DFT results

crystal, space group, case, method, density of states N(E) averaged over approximately EF ± 0.4 eV [states/eV per atom]
monoclinic Ag2SnBiTe4, "P2/m, No. 10", "neutral Ag on the Sn site, 32 atoms per supercell", HISS, 0.265